DFT results

| Formula | Symmetry | Functional | Density of states at the Fermi level [per eV per atom] |
|---|---|---|---|
| monoclinic Ti2Ta3W2 | C2/m, monoclinic | DFT (r2SCAN) | 1.15 |
| orthorhombic Y3Pd2Ga7 | Cmmm, orthorhombic | DFT (r2SCAN) | 0.40 |
| rock salt zirconium mononitride | Fm-3m, cubic | DFT (r2SCAN) | 0.32 |
| Sr4Ru3O10 | I4/mmm | DFT (r2SCAN) | 0.17 |
| orthorhombic TiFe3Co4 | Pmmm, orthorhombic | DFT (r2SCAN) | 0.35 |
| monoclinic La4Co2Sn | Cc, monoclinic | DFT (r2SCAN) | 0.54 |
| CaPd5P2 | Immm | DFT (r2SCAN) | 0.61 |
| cubic Ti2WAl | Fm-3m, cubic | DFT (r2SCAN) | 0.73 |
| hexagonal Ti4SnPN2 | P-6m2, hexagonal | DFT (r2SCAN) | 0.53 |
| orthorhombic Nb3WRe | Cmcm, orthorhombic | DFT (r2SCAN) | 0.53 |
| BaSr2In4 | Immm | DFT (r2SCAN) | 0.49 |
| tetragonal Ni4RhZn5 | P4/mmm, tetragonal | DFT (r2SCAN) | 0.38 |